DFT results

Heusler GeLiPd2 by DFT (PBEsol) -> enthalpy of formation -0.6 eV atom⁻¹